1. SrLaN$_{4}$ in C2: r2SCAN formation energy from the elements -0.83 eV per atom
2. TbTiNi in P4/nmm: revTPSS formation energy from the elements -0.27 eV per atom
3. V$_{3}$GaC in Pnma: r2SCAN formation energy from the elements -0.41 eV per atom
4. Y3TaN4 in Cmmm: r2SCAN formation energy from the elements -1.74 eV per atom